Calculations on the boron-manganese pair (B_Si–Mn_i) in diamond cubic elemental silicon in No. 227 (charge +1, spin 5/2, about C3v symmetry, nucleus: Si with 1 B at 2.09 Å and 3 Si at 2.39 Å, 4.3 Å from the atom with the most spin) with hybrid DFT (HSE06) (remark: the isotropic part lacks core polarization) yield an isotropic ²⁹Si hyperfine coupling a of -6.28 MHz and an axial ²⁹Si hyperfine coupling b (A∥ = a + 2b) of -0.51 MHz.